Simulation summary

Crystal	Space group	Method	Result
BeMgCd₂Se₄ (beryllium magnesium cadmium selenide)	P4̄2m	MACE-MPA-0 (machine-learned potential)	elastic tensor component C44 26.05 GPa; highest Γ-point phonon frequency of the simulation cell 406.5 1/cm; Poisson's ratio from the Hill-averaged bulk and shear moduli 0.326; longitudinal sound speed in the polycrystalline material 4.008 km s⁻¹; transverse sound velocity v_t of the polycrystalline aggregate 2.035 km s⁻¹; Debye temperature from elastic constants 230.3 K
Al₅P₂As₂Sb	I4̄m2	PET-OMat-S (machine-learned potential)	elastic tensor component C44 48.01 GPa; Poisson's ratio from the Hill-averaged bulk and shear moduli 0.264; empirical-model Hv 5.757 GPa; longitudinal sound speed in the polycrystalline material 6.005 km s⁻¹; transverse sound velocity v_t of the polycrystalline aggregate 3.402 km s⁻¹; Debye temperature from elastic constants 392.6 K